Computed values

compound; symmetry; theory; result
AlAgPdPt; P4mm, tetragonal; PET-OMat-S (machine-learned potential); "single-crystal elastic constant C44 61.37 GPa; ν_VRH 0.336; longitudinal wave speed cL in a polycrystal 4.244 km/s; polycrystalline transverse sound velocity 2.107 km/s; Debye temperature ΘD from the average sound velocity 282.4 K"
Hf2MnPd; Fm-3m; r2SCAN; "single-crystal elastic constant C44 59.20 GPa; ν_VRH 0.344; longitudinal wave speed cL in a polycrystal 4.405 km/s; polycrystalline transverse sound velocity 2.148 km/s; Debye temperature ΘD from the average sound velocity 280.6 K"
GaAuSrBa; R3m, rhombohedral; PET-MAD-S 1.6 (machine-learned potential); "single-crystal elastic constant C44 0.46 GPa; ν_VRH 0.344; longitudinal wave speed cL in a polycrystal 1.972 km/s; polycrystalline transverse sound velocity 0.963 km/s; Debye temperature ΘD from the average sound velocity 95.94 K"
AuTiZr2; P4/mmm, tetragonal; PET-OMat-S (machine-learned potential); "single-crystal elastic constant C44 74.23 GPa; ν_VRH 0.311; longitudinal wave speed cL in a polycrystal 4.393 km/s; polycrystalline transverse sound velocity 2.301 km/s; Debye temperature ΘD from the average sound velocity 281.8 K"
MgAgNiAl; F-43m; PBEsol; "single-crystal elastic constant C44 65.13 GPa; orientationally averaged unscreened plasma frequency 7.256 eV; ρ0λ averaged over transport directions 8.457 10⁻¹⁶ Ω m²; ν_VRH 0.334; longitudinal wave speed cL in a polycrystal 5.191 km/s; polycrystalline transverse sound velocity 2.592 km/s"
Ca2SrSi; P4/mmm, tetragonal; PET-OMat-S (machine-learned potential); "single-crystal elastic constant C44 14.12 GPa; ν_VRH 0.283; longitudinal wave speed cL in a polycrystal 4.029 km/s; polycrystalline transverse sound velocity 2.218 km/s; Debye temperature ΘD from the average sound velocity 225.8 K"
PdNi5; R32, rhombohedral; EAM (force field); "single-crystal elastic constant C44 47.30 GPa; ν_VRH 0.325; longitudinal wave speed cL in a polycrystal 5.037 km/s; polycrystalline transverse sound velocity 2.566 km/s; Debye temperature ΘD from the average sound velocity 376.6 K"
AgTa2; P4/nmm, tetragonal; MACE-MPA-0 (machine-learned potential); "single-crystal elastic constant C44 61.13 GPa; ν_VRH 0.349; longitudinal wave speed cL in a polycrystal 3.569 km/s; polycrystalline transverse sound velocity 1.720 km/s; Debye temperature ΘD from the average sound velocity 219.7 K"
PbCoFeTa; F-43m, cubic; HSE06; "single-crystal elastic constant C44 86.32 GPa; highest spin moment of any atom 2.290 μB; ν_VRH 0.263; longitudinal wave speed cL in a polycrystal 3.945 km/s; polycrystalline transverse sound velocity 2.237 km/s; Debye temperature ΘD from the average sound velocity 296.8 K"
Ga4InAgS4Se4; P-42m, tetragonal; PET-OMat-S (machine-learned potential); "single-crystal elastic constant C44 12.75 GPa; max. Γ phonon freq. (computed cell) 323.4 1/cm; AgIn5S4Se4–AgGa5S4Se4 mixing energy (P-42m endmembers as reference) 8.091 meV/atom; ν_VRH 0.305; longitudinal wave speed cL in a polycrystal 3.442 km/s; polycrystalline transverse sound velocity 1.825 km/s"
ZrSc2CuO; P4/mmm, tetragonal; MACE-MPA-0 (machine-learned potential); "single-crystal elastic constant C44 56.86 GPa; ν_VRH 0.288; longitudinal wave speed cL in a polycrystal 5.898 km/s; polycrystalline transverse sound velocity 3.220 km/s; Debye temperature ΘD from the average sound velocity 418.5 K"
ZnCuBa2Ge2; P-6m2, hexagonal; PET-OMAD-S (machine-learned potential); "single-crystal elastic constant C44 23.14 GPa; ν_VRH 0.281; longitudinal wave speed cL in a polycrystal 3.594 km/s; polycrystalline transverse sound velocity 1.983 km/s; Debye temperature ΘD from the average sound velocity 222.2 K"